| crystal | system | functional | remark | ¹⁷O C_Q [MHz] |
|---|---|---|---|---|
| low-density a-InGaZnO4 (ρ = 5.53 g/cm³) | O atom (bonded to 3 In and 1 Ga; 3.68 Å from the defect) at interstitial H (charge -1; as a hydroxyl; nearest metals Ga at 2.4 Å, Zn at 2.5 Å, Zn at 2.5 Å, Zn at 2.9 Å and Ga at 3.1 Å) | LAK on r²SCAN geometries | such values missed their lab check; a learned potential made the glass; it may ionize in a larger cell; metals trap two of the electrons, and in HSE06 such forms are almost never as stable as charge +1; includes a lasting rearrangement of the glass | -2.24 |